DFT results

At the PBE0-D3(BJ) on r²SCAN+rVV10 geometries level, the reaction Al-O + H2O → Al-OH + H-O of one molecule with one Al-O bond in vitreous MgAl₂O₄ (at one 1.78 Å bond picked as typical, with the attacked Al bonded to 4 O, and the leaving O to 3 Al at angles of 112° and 117° to the bond) (remark: barely checked against measurements; a learned potential made the glass; other bonds change too; probably about 0.2 eV too low, to judge by coupled cluster on molecules; the search is unsure in glasses with a metal; includes the molecule's move from another atom, where it may react more easily; the attacked bond doesn't fully break; a higher saddle may lie on the way) shows an ETS − E(lowest state of the molecule beside the bond) of 1.29 eV.

According to ωB97X-D3(BJ), gaseous Te(NH2)⁺ (triplet, cation of: amidotellurium) (remark: a ground state's spin is unsure) has a zero-point vibrational energy of 0.656 eV.

At the r2SCAN level, an O atom (bonded to 4 In; 3.93 Å from the defect) at an O vacancy holding one H (charge -1; as H on metal; the missing O was bonded to 3 In and 1 Zn; nearest metals In at 1.7 Å, In at 2.3 Å, In at 2.5 Å, In at 2.5 Å and Zn at 3.5 Å) in amorphous ternary oxide containing indium and zinc in a mole ratio of 1 to 1 (remark: not checked against measurements; a learned potential made the glass; it may ionize in a larger cell; metals trap two of the electrons, and in HSE06 such forms are almost never as stable as charge +1; without the cell's charged background, about 0.2 eV higher per unit of positive charge; with the core hole its sign may differ) shows an initial-state O 1s binding energy relative to the average for oxygen in the defect-free film of -0.26 eV and a defect-induced initial-state shift in the O 1s binding energy of the same atom of -0.10 eV.

At the r²SCAN+rVV10 level, the reaction Si-CH3 + HCl → Si-Cl + CH4 of one molecule with one Si-CH3 bond in methyl-terminated OSG (SiCOH) with Me/Si ≈ 0.67 (Si₂₇C₁₈O₄₅H₅₄ cell) (at one 1.84 Å bond picked as typical, with the attacked Si bonded to 3 O and 1 C, and the leaving C to 3 H and 1 Si at angles of 107°, 112° and 113° to the bond) (remark: the glass is a bond-switching model) shows a calculated E_LUMO − E_HOMO at Γ for the starting cell without the molecule of 6.13 eV, a calculated cell bandgap at the Γ point with the molecule adjacent, prior to reaction of 6.12 eV, a calculated HOMO–LUMO gap of the transition-state cell at Γ of 4.71 eV and a calculated HOMO–LUMO gap of the product cell at Γ of 6.17 eV.

According to PBEsol, polar orthorhombic (Pca21) ZrO2 with Mg on 3.12% of the cation sites and compensating vacancies on 1.56% of the O sites ((001) film at +3% biaxial strain, one quasi-random Zr31MgO63 cell, single domain, axis 1 the long one and 3 along the polarization as counted from fluorite) (remark: not checked against measurements) has a C44 of 67 GPa, a C55 of 40 GPa and a C66 of 74 GPa.

According to r2SCAN, an O atom (bonded to 1 In, 2 Ga and 1 Zn; 3.08 Å from the defect) at interstitial H (charge -1; as H on metal; nearest metals Ga at 1.6 Å, Zn at 3.0 Å, In at 3.0 Å, Zn at 3.1 Å and Ga at 3.2 Å) in a-InGaZnO₄ obtained at a quenching rate of 270 K ps⁻¹ (remark: such values missed their lab check; a learned potential made the glass; usually not the lowest form at this charge; includes a lasting rearrangement of the glass) has a ¹⁷O quadrupolar coupling constant C_Q of -3.66 MHz and a quadrupolar asymmetry of 0.41.

According to HISS, interstitial H near the Si₃N₄/Si(001) interface (1.3 Å into the amorphous Si3N4 from interface 2, bonded to 1 N at charge +1, bonded to 1 Si at charge -1) (remark: one site in one model; one charge is only metastable; a lower state of another sort isn't counted; the defect moves or rebonds away from this site; its depth differs with its charge; the same calculation in HSE06 missed its lab check) has a 0/-1 CTL with respect to the VBM of Si of -0.11 eV.

At the r2SCAN level, Si₃N₄ (P6₃/m, no. 176) (β-Si3N4-type structure, in tension along [2-1-10], other stresses relaxed) shows a tensile Cauchy stress σ at a strain of 1% of 3.47 GPa, a tensile Cauchy stress σ at a strain of 2.5% of 8.73 GPa, a tensile Cauchy stress σ at a strain of 5% of 17.5 GPa, a tensile Cauchy stress σ at a strain of 7.5% of 26.1 GPa, a tensile Cauchy stress σ at a strain of 10% of 34.3 GPa and a tensile Cauchy stress σ at a strain of 12.5% of 42.0 GPa.

At the ωB97X-D3(BJ) level, the gas-phase protolysis Pt(CH3)2(cod) + CH3OH → Pt(CH3O)(CH3)(cod) + CH4 (cod: 1,5-cyclooctadiene) shows a r(Pt–C) of the reacting bond in the first reactant of 2.06 Å, a Pt–C Mayer bond order in the first reactant (reacting bond) of 0.93, a Hirshfeld stockholder charge of the first reactant's platinum atom of 0.36 e, a H–O bond length (reacting bond, second reactant) of 0.96 Å and a MBO(H–O) for the reacting bond in the second reactant of 0.98.

At the a mean-field microkinetic model on RPBE//rev-vdW-DF2 (worse than guessing on published processes) level, thermal ALD of Ru on Ru(0001) from Ru(cymene)(chd), then O3, then H2 (doses: 10 Pa for 2 s then 100 Pa for 10 s then 100 Pa for 10 s, with 5 s purges, chd: 1,3-cyclohexadiene, cymene: p-cymene) (remark: this model missed its lab check; the model has no sink for the precursor's carbon, so any that stays limits growth; no growth of Ru; that may be false, as this functional puts deposition too far uphill) shows a net number of Ru atoms deposited per unit area per cycle at 200 °C of 0.00 atoms/nm² and a net number of Ru atoms deposited per unit area per cycle at 300 °C of 0.00 atoms/nm².

According to r2SCAN, polar orthorhombic (Pca21) ZrO2 with Sc on 6.25% of the cation sites and Mo on 3.12% of the cation sites (stress-free, one quasi-random Zr29Sc2MoO64 cell) has an εr^S (static, mean) of 27.8, a static dielectric constant along the long a axis at fixed strain of 22.1, a static dielectric constant along b at fixed strain of 30.0 and a static dielectric constant parallel to the polarization axis c at constant strain of 31.5.

At the HSE06 level, V_O with added N near the a-SiO₂/a-InGaZnO₄ interface (1.6 Å into the amorphous SiO2 from interface 1) (remark: one site in one model) shows a net spin polarization N↑ − N↓ in charge state 0 of 1 Bohr magnetons, a nearest-neighbor distance of the N atom, to Si, charge state 0 of 1.741 Å, an IAO atomic charge of N for the defect in charge state 0 of -0.88 e and a largest Hirshfeld atomic magnetic moment, on N, in charge state 0 of 0.71 Bohr magnetons.

According to r2SCAN, an In atom (neighbours O at 2.06, 2.06, 2.07, 2.23 and 2.38 Å; nearest metal Ga at 3.05 Å; 3.43 Å from the defect) at an O vacancy (charge +1; the missing O was bonded to 1 In, 1 Ga and 1 Zn; nearest metals Ga at 1.7 Å, Zn at 2.0 Å, In at 2.5 Å, Ga at 3.1 Å and In at 3.4 Å) in amorphous mixed oxide of indium, gallium and zinc in the atomic proportions 1:3:2 (remark: a learned potential made the glass; this form is never the stable one in HSE06) has a site-projected s spin magnetisation (PAW sphere) of -0.001 electrons, an atomic p spin population (PAW sphere) of -0.002 electrons and a nd↑ − nd↓ in the atom's PAW sphere of 0.001 electrons.

According to harmonic transition-state theory on RPBE//rev-vdW-DF2, SiH₃SiH* dissociation to SiH₃* + SiH* on Mo₃Si(110)-Si has a log10 of the reverse reaction rate per site in s⁻¹ at unit coverages and 300 °C of 7.8.

At the B3LYP-D4/C-PCM level, the transition state in the aqueous cleavage of the Ge-Si bond of GeH(SiH3)2-SiH3 (a cluster model of SiGe) by HF (3 further explicit waters, etchant at 1 mol/L, direct path with no adduct; at this point: Ge-F forms, Ge-Si breaks and 4 H transfers) shows a length of the Ge–Si bond to the leaving group of 3.259 Å, a magnitude of the imaginary vibrational frequency of 706 cm⁻¹, a r(Ge–F, forming) of 1.900 Å and an attack angle relative to the bond to the leaving group of 177 degrees.

At the RPBE level, V_Al on the Al-terminated D0_22 Al₃V(001) surface (ideal cut, lowest-energy termination) (remark: the same calculation in r2SCAN missed its lab check on pure metals' adatoms; this ideal face wouldn't be stable in equilibrium) shows a hopping barrier of 0.34 eV.

According to r²SCAN+rVV10, a single Pt adatom on clean NiSi(010) (Pnma setting with b as the shortest axis) (remark: probably depends on the cell's size; the thin slab distorts; the surface is metastable, as it has a lower form) has an adatom–Si bond length (shortest) at the lowest-barrier diffusion transition state of 2.23 Å, an adatom height at the transition state of the easiest hop, relative to the clean surface's outermost atom of 1.50 Å, a q_Bader at the saddle point of the easiest hop of -1.24 e and an abs(μ_spin) on the adatom (Hirshfeld, easiest-hop saddle) of 0.00 Bohr magnetons.

At the r²SCAN+rVV10 level, copper (110) surface, bare before adsorption, with 8.4 × 10¹⁴ N atoms/cm² adsorbed (0.72 nm² cell) (remark: a rebuilt layer, which a real surface needn't reach) shows a N_broken (back bonds, per cell) of 21.

At the ωB97M-V//r²SCAN+rVV10 level, the reaction Ru(tmm)(CO)3 → Ru(tmm)(CO)2* + CO (Ru(tmm)(CO)3 = tricarbonyl(trimethylenemethane)ruthenium) on amorphous SiO₂ bearing 4.1 fluorine atoms per square nanometer (1.45 nm² cell) (remark: not checked against measurements; one patch of a glass that a learned potential made; the slab has a lower form) shows a ΔE, separated reactants → adsorbed products of 0.84 eV, an overall energy change of reaction from isolated reactants to isolated products of 1.01 eV and a desorption energy of the gaseous by-product of 0.16 eV.

According to HSE06, a W atom occupying a Ga lattice site in CuAu-I ordered In₀.₅Ga₀.₅As (P4̄m2, no. 115) (an ordered alloy, in its lowest form at each charge) (remark: not checked against measurements) has a trace of the relaxation volume tensor for q = +1, EF at the VBM of 4.4 Å³, a trace of the relaxation volume tensor for q = +1, EF at the CBM of 21.0 Å³, a strain derivative of the defect formation energy, dE_f/dε, for biaxial tension in the (001) plane, q = +1, EF at the VBM of -58 meV/% and a strain derivative of the defect formation energy, dE_f/dε, for uniaxial tensile stress along [100] (tetragonal cell axes), q = +1, EF at the VBM of -29 meV/%.

At the ωB97M-V/C-PCM//B3LYP-D4 level, the acid-assisted hydrolytic rupture of the Si–F bond in Si(SiH₃)₃–F (a cluster mimicking halogen-etched silicon) by the H₃O⁺ ion in aqueous media (1 further explicit water, etchant at 1 mol/L, direct path with no adduct) (remark: this method missed its lab check; no saddle was found, so a constrained structure stands in for it; with so few waters the separated reactants lie too high, so the etchant seems too reactive) shows a ΔGTS vs. isolated reactants (Si–O formation + Si–F scission + H transfer, T = 25 °C) of 101.6 kJ mol⁻¹.

At the LAK on r²SCAN geometries level, an O atom (bonded to 4 In; 2.67 Å from the defect) at an O vacancy holding two H (charge +2; as one H on metal and a hydroxyl; the missing O was bonded to 4 In; nearest metals In at 2.0 Å, In at 2.1 Å, In at 2.7 Å, In at 2.8 Å and In at 3.8 Å) in amorphous In2O3 (remark: such values missed their lab check; a learned potential made the glass) shows a ¹⁷O quadrupolar coupling constant C_Q of -2.23 MHz.

According to HSE06 on r²SCAN geometries, a metal with a share of the trapped electrons at an O vacancy holding one H (charge -1; with two electrons trapped on metals) in amorphous In-Ga-Zn oxide (In:Ga:Zn = 5:1:6) (remark: such values missed their lab check, which had only other elements; a learned potential made the glass; most sites may ionize in a larger cell; some sites aren't minima in HSE06; some sites include a lasting rearrangement of the glass; most sites are probably less stable than at charge +1) has a site-averaged magnitude of C_Q for ¹¹⁵In coordinated to 4 O (5 sites) of 213 MHz.

According to r²SCAN+rVV10, a 5-atom Ag cluster on Mo(110) (unreacted with the surface) (remark: this method missed its lab check) has an energy of the heaped or upright form less the flat-lying form of 0.97 eV.